DFT results

## TaN [P-6m2], dissolved Ca, rich limits set by the pure elements or spontaneous vacancies, ignoring other compounds
RPBE on r2SCAN geometries results
remark: the same calculation in r2SCAN missed its lab check; a structure wasn't relaxed in its final electronic state; this route is in doubt
Ta-rich equilibrium activation enthalpy of diffusion via V_Ta, with its most stable site as the zero of energy: 5.81 eV
equilibrium Ea for Ta-vacancy-assisted diffusion from the ground-state site, N-rich: 3.92 eV